Calculated properties

At the r2SCAN level, the (11-20) surface of InGaAl3P5 (R3m) (3.9 Å film) shows an electron affinity of 3.62 eV.

At the LDA level, a (100) slab of AuRbSeS2 (C2/c, #15) (12.1 Å slab) (remark: doubtful: the cells may differ in a second way, such as a distortion that only some of them made, so their differences needn't come from the stated change) shows an electron affinity of 3.57 eV.

At the TM level, a 2D form of ReWS4 (P-1, #2) (2-layer) shows an electron affinity of 5.62 eV.

According to PBEsol, a (101) slab of GaAuSe2 (I-42m, #121) (15.4 Å slab) has an electron affinity of 4.41 eV.

According to HISS, a (100) slab of ordered Cd0.2Zn0.8S0.8Se0.2 (I-4m2, #119) (7.8 Å slab) has an electron affinity of 3.37 eV.

According to SCAN+rVV10, the (110) surface of SnPtO4 (I41md) (11.6 Å film) has an electron affinity of 6.45 eV.

At the LDA level, a sheet of La2GeI2 (R-3m) (1 layer) shows an electron affinity of 4.86 eV.

At the PBEsol level, the (11-20) surface of BeZnTe2 (P3m1) (8.2 Å film) shows an electron affinity of 3.31 eV.

At the rVV10 level, a sheet of Hf3Ti2S5Se5 (Cm) (1 layer) shows an electron affinity of 5.54 eV.

According to LDA, a (100) slab of AlInBP3 (Pmn2_1, #31) (11.1 Å slab) has an electron affinity of 4.39 eV.

According to N12, the (11-20) surface of Cd3HgS2Se2 (R3m) (10.5 Å film) has an electron affinity of 4.31 eV.

According to r2SCAN+rVV10, a (100) slab of AlB5N6 (C2, #5) (7.9 Å slab) has an electron affinity of 4.43 eV.

At the HSE06 level, the (11-20) surface of FrK2H3 (P-3m1) (6.2 Å film) shows an electron affinity of 0.93 eV.

At the HSE06+D3(BJ) level, a sheet of VPt3S2Se6 (Pm) (1 layer) shows an electron affinity of 4.98 eV.

According to HISS, a (100) slab of Nb2MgS4 (Pnnm, #58) (5.7 Å slab) has an electron affinity of 3.70 eV.

At the HSE06 level, the (110) surface of Ta2Se3 (P21/m) (8.9 Å film) (remark: doubtful: this k-mesh is coarse for a metal) shows an electron affinity of 3.25 eV.